We ran PET-OMat-S+D3(BJ) (machine-learned potential) on NS (P21/c) (at 1.5 GPa) and found that its V/N is 15.4 Å³/atom.